Simulation summary

NiO6Rh2 (P-31m) by r2SCAN+U -> volume per atom 10.3 A^3/atom